Calculated properties

r²SCAN predicts that Ag migration by the interstitial mechanism in ZrC in Fm-3m has a Bader charge of Ag (at the transition state) of -0.11 e, a magnetic moment of Ag (at the transition state) of 0 μB, a relaxation volume (at the transition state) of 26.3 Å³, a shortest Ag-C distance (at the transition state) of 2.00 Å and a shortest Ag-Zr distance (at the transition state) of 2.28 Å.
r²SCAN gives a Li interstitial defect next to an Ag dopant on a Zn site ($\mathrm{Li_{i}}$–$\mathrm{Ag_{Zn}}$) in ZnO (charge 0, atom: Ag with 4 O at 2.16 to 2.50 Å, 1 Li at 2.51 Å and 1 Zn at 2.79 Å, part of the defect) a Bader charge of Ag (ground state) of 0.51 e.